| crystal | space group | theory | result |
|---|---|---|---|
| K8CaPo6 | I-42m | r²SCAN+rVV10 | resistivity–mean free path product along the worst axis 519 ×10⁻¹⁶ Ω m² |
| Ba3AlSn2O9 | P-3m1 | r2SCAN meta-GGA | resistivity–mean free path product along the worst axis 61.0 ×10⁻¹⁶ Ω m²; spin polarization P of the electric current -99 % |
| Ca6Zn5Ga | Cmmm | r2SCAN meta-GGA | resistivity–mean free path product along the worst axis 14.5 ×10⁻¹⁶ Ω m² |
| LaYAu2Si2 | P-3m1 | r2SCAN meta-GGA | resistivity–mean free path product along the worst axis 59.3 ×10⁻¹⁶ Ω m² |